Calculated properties

[r²SCAN on HSE06 geometries] hexagonal boron nitride, N-site C neighboring B-site C, at the measured lattice, charge -1, spin 1/2, about C2v symmetry, nucleus: N with 1 C at 1.42 Å and 2 B at 1.44 to 1.46 Å, 1.42 Å from the atom with the most spin, mean of 2 alike (remark: in a test radical the isotropic part was over 25% off the all-electron value): isotropic ¹⁴N hyperfine coupling a = -5.58 MHz, axial ¹⁴N hyperfine coupling b (A∥ = a + 2b) = 0.06 MHz